Simulation summary

compound & space group & system & theory & remark & result \\
\hline
amorphous In-Zn mixed oxide with a molar In-to-Zn ratio of 1:1 & - & Zn atom (bonded to 4 O at 1.92 to 2.10 Å), defect-free, quenched sample 5 & r²SCAN & such values missed their lab check; a learned potential made the glass & C_Q(⁶⁷Zn) 18.5 MHz; EFG asymmetry parameter η 0.48 \\
α-Al2O3 & R-3c & (Cl_{O}–C_{Al}) defect complex, charge 0, C1 symmetry, local vibrational mode: the 2nd highest of 2, an asymmetric O-C-O stretch & RPBE at r²SCAN's lattice & its lab check passed, but had no case like this & harmonic frequency 939 1/cm \\
pristine rutile SnO2(110) after substitution of 2 F for each of 7.0 O/nm² & - & 1.29 nm² cell & r²SCAN+rVV10 & a rebuilt layer, which a real surface needn't reach; sensitive to the slab's thickness & valence band maximum of the slab's upper half relative to vacuum -10.06 eV; conduction band minimum of the slab's upper half relative to vacuum -7.65 eV \\
amorphous phase of In-Ga-Zn-O with 3:1:1 cation stoichiometry & - & O atom (bonded to 3 In and 1 Ga; 3.30 Å from the defect) at an O vacancy (charge +2; the missing O was bonded to 2 In and 1 Ga; nearest metals Ga at 2.1 Å, In at 2.2 Å, In at 2.3 Å, In at 3.1 Å and Zn at 3.4 Å) & HSE06 on r²SCAN geometries & such values missed their lab check; a learned potential made the glass & nuclear quadrupole coupling constant C_Q of ¹⁷O 2.96 MHz \\
atomic Cl adsorbed on Co/Si-terminated CoSi(100) precovered with 3.2 Me-amd per nm² & - & 1.56 nm² cell, Me-amd: N,N'-dimethylacetamidinate & r²SCAN+rVV10//rev-vdW-DF2 & the same calculation in rev-vdW-DF2 missed its lab check on clean surfaces; the layer rearranges into a lower form than its reference; the slab's lower magnetic state isn't used; the clean surface's cell may differ in width & ΔE_ads relative to the clean surface (positive = weaker adsorption) -0.21 eV \\
Ga3AlP4 & P-43m & Ti_{i}, an ordered alloy & HSE06 & a lower state may be missing; less sure for a partly filled d or f shell; this method missed its lab check & (+2/+1) thermodynamic transition level above the valence band edge 0.78 eV; (+2/+1) thermodynamic transition level below the conduction band edge 1.51 eV; (+1/0) thermodynamic transition level above the valence band edge 2.11 eV; (+1/0) thermodynamic transition level below the conduction band edge 0.18 eV \\
pristine Ir(111) & - & band of the symmetric C-H stretch of CH2 bonded to C and Ir (one mode per cell) at the reacting site after the step ZnEt* → Zn* + Et* (earlier: ZnEt2 dissociates at its bond to Et), 1.0 nm² cell & rev-vdW-DF2 & not checked against measurements; the product may have lower forms & surface-normal component of the infrared intensity per cell 1.3 km/mol \\
aqueous-phase rupture of the Si–O linkage by H2O in titanium silicate modeled as the cluster Si(OH)3-OTi(OH)3 & - & 3 further explicit waters, in pure water, associative path & LC-ωPBE-D3(BJ)/SMD//B3LYP-D4 & this method missed its lab check; the change with temperature is unreliable; the metal has fewer neighbors than in many solids, so may react far more easily than its film; the metal may hold too few waters; forms with a further bridge, which can be much lower, were left out & log10 of the per-bond transition state theory rate in s⁻¹ at 80 °C in pure H2O 2.6; log10 of the per-bond transition state theory rate in s⁻¹ at 160 °C in pure H2O 2.8 \\
bare bixbyite-type In2O3(111) & - & reaction InCl3(N2H4)* + N2H4(g) → InCl3(N2H4)2* at a top In atom (originally bonded to 5 O), 1.78 nm² cell & r²SCAN+rVV10 & not checked against measurements; a state may be metastable & reaction energy of ligand uptake -1.68 eV \\
GeSe glass & - & one He atom, at one cell's lowest site, centred 2.96 Å from the nearest atom of the undisturbed glass, closest contact He to Se 3.08 Å & PBE0-D3(BJ) on r²SCAN+rVV10 geometries & not checked against measurements; a learned potential made the glass & solution energy (relative to the free gas, negative if bound) 0.05 eV \\
surface reaction HCOOH(ads) → HCO(ads) + OH(ads) on (CH3)3CN-covered Mo(110) (2.9 (CH3)3CN per nm²) & - & 1.75 nm² cell & RPBE//rev-vdW-DF2 & - & transition-state energy relative to the separately adsorbed products 1.80 eV \\
dissociative ionization of gas-phase MoCl4Br by electron impact to give MoCl3Br⁺ + Cl + 2e⁻ & - & - & CCSD(T)//ωB97X-D3(BJ) & not checked against measurements; some of this molecule's thresholds have a large triples correction & thermodynamic threshold energy at 0 K 10.53 eV \\